At the LDA level, a neutral W monovacancy (next to 6 S) in WSTe (space group #187) (24-atom cell) shows a maximum local spin moment of 0.000 μB.